With MPB, on r2SCAN with the gap of HSE06, we obtain for BiScTe3 (space group R3m) a shortest wavelength at which a waveguide's dispersion is anomalous of 949 nm.
Calculations on Ga2NiSc (space group Cmcm) with r2SCAN meta-GGA yield a shear modulus of 69 GPa and a Young's modulus of 174 GPa.